Calculated properties

| crystal | space group | case | method | remark | result |
|---|---|---|---|---|---|
| tungsten carbide (W2C) | P-31m | sodium diffusion via vacancies, W-site species + V_W pair, chemical-potential range cut off by elemental precipitation or spontaneous vacancies, stability against other compounds not imposed | RPBE on r2SCAN geometries | the same calculation in r2SCAN missed its lab check; diffusion in real samples may be far faster | activation energy of diffusion with equilibrium vacancies (W-rich) 4.49 eV; activation energy of diffusion with equilibrium vacancies (C-rich) 4.44 eV |
| Ti3SiC2 | P63/mmc | lanthanum diffusion via vacancies, substitutional on the Si site, paired with V_Si | RPBE on r2SCAN geometries | the same calculation in r2SCAN missed its lab check; diffusion in real samples may be far faster | activation energy of diffusion with equilibrium vacancies (against bulk Si) 2.65 eV |
| Mo3Si | Pm-3n | Y migration by the vacancy mechanism, on Mo's site, paired with a vacancy of Mo, rich limits set by the pure elements or spontaneous vacancies, ignoring other compounds | RPBE on r2SCAN geometries | the same calculation in r2SCAN missed its lab check; diffusion in real samples may be far faster | activation energy of diffusion with equilibrium vacancies (Mo-rich) 4.50 eV; activation energy of diffusion with equilibrium vacancies (Si-rich) 4.09 eV |
| Ru-Ti compound RuTi | Pm-3m | germanium diffusion via vacancies, Ti-site species + V_Ti pair, chemical-potential range cut off by elemental precipitation or spontaneous vacancies, stability against other compounds not imposed | PBEsol on r2SCAN geometries | the same calculation in r2SCAN missed its lab check; an upper bound; diffusion in real samples may be far faster | activation energy of diffusion with equilibrium vacancies (Ru-rich) 4.89 eV; activation energy of diffusion with equilibrium vacancies (Ti-rich) 6.40 eV |
| tantalum nitride (TaN) | P-62m | cadmium diffusion via vacancies, Ta-site species + V_Ta pair, chemical-potential range cut off by elemental precipitation or spontaneous vacancies, stability against other compounds not imposed | DFT (r2SCAN) | this method missed its lab check; may not be converged with the cell's size; diffusion in real samples may be far faster | activation energy of diffusion with equilibrium vacancies (Ta-rich) 7.19 eV; activation energy of diffusion with equilibrium vacancies (N-rich) 4.49 eV |
| TiB2 | P6/mmm | K migration by the vacancy mechanism, on Ti's site, paired with a vacancy of Ti, rich limits set by the pure elements or spontaneous vacancies, ignoring other compounds | optB86b-vdW on r2SCAN geometries | the same calculation in r2SCAN missed its lab check; may not be converged with the cell's size; diffusion in real samples may be far faster | activation energy of diffusion with equilibrium vacancies (Ti-rich) 10.54 eV; activation energy of diffusion with equilibrium vacancies (B-rich) 7.25 eV |
| Ni-Al compound Ni2Al3 | P-3m1 | antimony diffusion via vacancies, Al-site species + V_Al pair, chemical-potential range cut off by elemental precipitation or spontaneous vacancies, stability against other compounds not imposed | RPBE on r2SCAN geometries | the same calculation in r2SCAN missed its lab check; an upper bound; diffusion in real samples may be far faster | activation energy of diffusion with equilibrium vacancies (Ni-rich) 2.35 eV; activation energy of diffusion with equilibrium vacancies (Al-rich) 3.34 eV |
| palladium silicide (Pd2Si) | P-62m | antimony diffusion via vacancies, Pd-site species + V_Pd pair, chemical-potential range cut off by elemental precipitation or spontaneous vacancies, stability against other compounds not imposed | PBEsol on r2SCAN geometries | the same calculation in r2SCAN missed its lab check; the whole cell distorts, so it may depend on the cell's size; an upper bound; diffusion in real samples may be far faster | activation energy of diffusion with equilibrium vacancies (Pd-rich) 2.63 eV; activation energy of diffusion with equilibrium vacancies (Si-rich) 1.49 eV |
| Ni2Si | Pnma | Ge migration by the vacancy mechanism, on Ni's site, paired with a vacancy of Ni, axes b < a < c, rich limits set by the pure elements or spontaneous vacancies, ignoring other compounds | DFT (r2SCAN) | this method missed its lab check; diffusion in real samples may be far faster | activation energy of diffusion with equilibrium vacancies (Ni-rich) 2.00 eV; activation energy of diffusion with equilibrium vacancies (Si-rich) 1.21 eV |
| PtAl2 | Fm-3m | V migration by the vacancy mechanism, on Al's site, paired with a vacancy of Al, rich limits set by the pure elements or spontaneous vacancies, ignoring other compounds | PBEsol on r2SCAN geometries | the same calculation in r2SCAN missed its lab check; diffusion in real samples may be far faster | activation energy of diffusion with equilibrium vacancies (Pt-rich) 2.18 eV; activation energy of diffusion with equilibrium vacancies (Al-rich) 3.48 eV |
| Ru-Al compound RuAl | Pm-3m | zirconium diffusion via vacancies, Al-site species + V_Al pair, chemical-potential range cut off by elemental precipitation or spontaneous vacancies, stability against other compounds not imposed | RPBE on r2SCAN geometries | the same calculation in r2SCAN missed its lab check; a structure wasn't relaxed in its final electronic state; an upper bound; the vacancy wasn't relaxed in its final electronic state; diffusion in real samples may be far faster | activation energy of diffusion with equilibrium vacancies (Ru-rich) 5.15 eV; activation energy of diffusion with equilibrium vacancies (Al-rich) 6.41 eV |
| Mo-Al compound Mo3Al | Pm-3n | osmium diffusion via vacancies, Mo-site species + V_Mo pair, chemical-potential range cut off by elemental precipitation or spontaneous vacancies, stability against other compounds not imposed | PBEsol on r2SCAN geometries | the same calculation in r2SCAN missed its lab check; an upper bound; diffusion in real samples may be far faster | activation energy of diffusion with equilibrium vacancies (Mo-rich) 6.48 eV; activation energy of diffusion with equilibrium vacancies (Al-rich) 6.16 eV |
| Rh-Al compound RhAl | Pm-3m | silver diffusion via vacancies, Al-site species + V_Al pair, chemical-potential range cut off by elemental precipitation or spontaneous vacancies, stability against other compounds not imposed | optB86b-vdW on r2SCAN geometries | the same calculation in r2SCAN missed its lab check; diffusion in real samples may be far faster | activation energy of diffusion with equilibrium vacancies (Rh-rich) 2.55 eV; activation energy of diffusion with equilibrium vacancies (Al-rich) 4.28 eV |
| TiSi2 | Cmcm | Mg migration by the vacancy mechanism, on Si's site, paired with a vacancy of Si, axes a < c < b, rich limits set by the pure elements or spontaneous vacancies, ignoring other compounds | optB86b-vdW on r2SCAN geometries | the same calculation in r2SCAN missed its lab check; diffusion in real samples may be far faster | activation energy of diffusion with equilibrium vacancies (Ti-rich) 0.60 eV; activation energy of diffusion with equilibrium vacancies (Si-rich) 1.44 eV |